Computed values

Within r2SCAN-D4//ωB97X-D3(BJ), the gas-phase dissociative ionization e⁻ + AlMe3(NH3) → AlMe3 + NH3⁺ + 2 e⁻ (remark: not checked against measurements) is found to have a reaction threshold energy from thermochemistry at 0 K of 10.94 eV.
Within ωB97M-V//ωB97X-D3(BJ), the gas-phase dissociative electron attachment e⁻ + InCl2(dmae) → InCl(dmae)⁻ + Cl (dmae: 2-dimethylaminoethoxo) (remark: not checked against measurements) is found to have a reaction threshold energy from thermochemistry at 0 K of 1.68 eV.
Within ωB97M-V//ωB97X-D3(BJ), the gas-phase dissociative electron attachment e⁻ + P(NMe2)3 → P(NMe2)2⁻ + NMe2 (remark: not checked against measurements) is found to have a reaction threshold energy from thermochemistry at 0 K of 2.37 eV.
the gas-phase dissociative ionization e⁻ + Si(NH2)(OMe)2 → Si(OMe)2⁺ + NH2 + 2 e⁻ was studied in CCSD(T)//ωB97X-D3(BJ) (remark: not checked against measurements), where its reaction threshold energy from thermochemistry at 0 K equals 11.01 eV.